Calculated properties

| formula | space group | case | functional | result |
|---|---|---|---|---|
| PbAlFe | I4mm, #107 | - | MS1 | near-Fermi-level density of states (DOS, window half-width ≈ 0.2 eV) 0.933 states/eV per atom; ⟨v_F⟩ 2.853 10⁵ m/s; DOS spin polarization near E_F -63.25 %; largest local magnetic moment (spin contribution) 2.391 μ_B |
| NiMo₇ | P2/m, #10 | - | MACE-MPA-0 (machine-learned potential) | frequency of the lowest Γ-point optical mode (negative values denote imaginary frequencies) 44.13 cm^-1 |
| gray As | R-3m | -1.2% biaxial strain in the (0001) plane | rev-vdW-DF2 | frequency of the lowest Γ-point optical mode (negative values denote imaginary frequencies) 181.1 cm^-1 |
| Mo₂CaSrO₈ | I4̄, #82 | - | BEEF-vdW | directional harmonic mean hole mass ⟨1/m_h*⟩⁻¹ 2.662 m_e; median of the energy distribution of optical transitions 7.364 eV |